Calculated properties

Formula; Symmetry; System; Functional; Hole effective mass (harmonic mean over directions) [m₀]; E_strained − E_unstrained [meV atom⁻¹]; Average in-plane stress (tensile positive) [GPa]
ordered Cd0.8Hg0.2S; Imm2, no. 44; (001)-plane biaxial strain: +3%, cell clamped out of plane; r²SCAN+rVV10; 0.279; 17.38; 3.463